The reaction Ru(tmm)(CO)3 → Ru(tmm)(CO)2* + CO (Ru(tmm)(CO)3 = tricarbonyl(trimethylenemethane)ruthenium) at a full inhibitor layer of 3-hexyne (bound by hexyne + H* → C6H11*; 3.0 per nm²), less one molecule per cell, on hydroxylated monoclinic ZrO$_2$(-111) with 4.5 bridging OH nm⁻² (1.33 nm² cell, gas at 10 Pa) was studied in transition-state theory on r2SCAN+rVV10 (remark: not checked against measurements; an unconfirmed saddle; the reference layer relaxed to a lower form; with estimated vibrations), where its lg(A/s⁻¹) for the forward reaction of the adsorbed reactant, T = 250 °C equals 13.8 and its log10(k/s⁻¹) from the adsorbed state at 250 °C equals -7.3.
The reaction triazole → C2H2N3* + H* (by N-H scission; triazole = 1,2,4-triazole) on amorphous Al2O3 with 7.2 OH per nm² (1.11 nm² cell, gas at 10 Pa) was studied in transition-state theory on r2SCAN+rVV10 (remark: this method missed its lab check on sticking probabilities; includes a surface proton's move; one patch of a glass that a learned potential made; other bonds change too; the slab has a lower form; with estimated vibrations), where its lg(A/s⁻¹) for the forward reaction of the adsorbed reactant, T = 250 °C equals 12.1 and its log10(k/s⁻¹) from the adsorbed state at 250 °C equals 4.3.